Simulation summary

TlNiS in P21/c
functional: r²SCAN+rVV10
Drude plasma energy ħΩ_p: 0.55 eV
root-mean-square Fermi velocity: 2.40 ×10⁵ m/s
product of resistivity and mean free path: 460 ×10⁻¹⁶ Ω m²
min. plasma freq.: 0.44 eV
ω_p,max: 0.66 eV
ρλ product along the best axis: 311 ×10⁻¹⁶ Ω m²

MgPdIn4 in I4/mcm
functional: DFT-r2SCAN
Drude plasma energy ħΩ_p: 5.32 eV
root-mean-square Fermi velocity: 8.23 ×10⁵ m/s
product of resistivity and mean free path: 15.6 ×10⁻¹⁶ Ω m²
min. plasma freq.: 4.46 eV
ω_p,max: 6.72 eV
ρλ product along the best axis: 10.8 ×10⁻¹⁶ Ω m²

In13Bi3 in Amm2
functional: DFT-r2SCAN
Drude plasma energy ħΩ_p: 4.93 eV
root-mean-square Fermi velocity: 8.02 ×10⁵ m/s
product of resistivity and mean free path: 17.5 ×10⁻¹⁶ Ω m²
min. plasma freq.: 4.44 eV
ω_p,max: 5.35 eV
ρλ product along the best axis: 14.9 ×10⁻¹⁶ Ω m²

ScNbRu2 in P4/mmm
functional: DFT-r2SCAN
Drude plasma energy ħΩ_p: 4.84 eV
root-mean-square Fermi velocity: 7.57 ×10⁵ m/s
product of resistivity and mean free path: 16.3 ×10⁻¹⁶ Ω m²
min. plasma freq.: 4.68 eV
ω_p,max: 5.14 eV
ρλ product along the best axis: 14.6 ×10⁻¹⁶ Ω m²

Li₂Mn₂As₂H in I4/mmm, tetragonal
functional: DFT-r2SCAN
Drude plasma energy ħΩ_p: 3.36 eV
root-mean-square Fermi velocity: 4.87 ×10⁵ m/s
product of resistivity and mean free path: 23.4 ×10⁻¹⁶ Ω m²
min. plasma freq.: 2.31 eV
ω_p,max: 3.78 eV
ρλ product along the best axis: 19.6 ×10⁻¹⁶ Ω m²

Y₂Pt₈P in Amm2, orthorhombic
functional: DFT-r2SCAN
Drude plasma energy ħΩ_p: 3.65 eV
root-mean-square Fermi velocity: 4.92 ×10⁵ m/s
product of resistivity and mean free path: 19.3 ×10⁻¹⁶ Ω m²
min. plasma freq.: 3.26 eV
ω_p,max: 4.12 eV
ρλ product along the best axis: 14.6 ×10⁻¹⁶ Ω m²

LiHfPd₆ in P4/mmm, tetragonal
functional: DFT-r2SCAN
Drude plasma energy ħΩ_p: 4.56 eV
root-mean-square Fermi velocity: 3.75 ×10⁵ m/s
product of resistivity and mean free path: 10.9 ×10⁻¹⁶ Ω m²
min. plasma freq.: 4.33 eV
ω_p,max: 4.67 eV
ρλ product along the best axis: 10.7 ×10⁻¹⁶ Ω m²

Mg₂PtGa₆ in C2/m, monoclinic
functional: DFT-r2SCAN
Drude plasma energy ħΩ_p: 5.96 eV
root-mean-square Fermi velocity: 8.60 ×10⁵ m/s
product of resistivity and mean free path: 12.5 ×10⁻¹⁶ Ω m²
min. plasma freq.: 5.23 eV
ω_p,max: 6.37 eV
ρλ product along the best axis: 11.2 ×10⁻¹⁶ Ω m²